DFT results

Within hybrid DFT (HSE06), a beryllium-for-carbon substitution in 4H-SiC (on the 2a site with 4 Si neighbours at a mean 1.89 Å) is found to have a zero phonon line (hole capture at charge -1) of 1.67 eV, a relaxation energy (hole capture at charge -1) of 0.40 eV, a mean phonon energy (hole capture at charge -1) of 83 meV, a lower bound on the Huang Rhys factor (hole capture at charge -1) of 4.8, a classical barrier to nonradiative capture (hole capture at charge -1) of 1.01 eV and an emission peak if radiative (hole capture at charge -1) of 1.27 eV.